DFT results

1. SrCr3Ti4O12 (Im-3): r2SCAN+U net magnetic moment 0.0 μB/atom